DFT results

When substitutional C on the O site neighboring substitutional Ta on the Hf site in hafnium oxide (HfO2) in Pca21 (charge 0, spin 1/2, on the O site with 3 Hf at a mean 2.10 Å, about C1 symmetry, nucleus: Hf with 6 O at 2.04 to 2.27 Å and 1 C at 2.24 Å, 2.24 Å from the atom with the most spin) is calculated with PBEsol on HSE06 geometries (remark: this charge is never the stable one; the electron may be partly the host's own), the atomic spin population (Voronoi partitioning) is 0.007 electrons.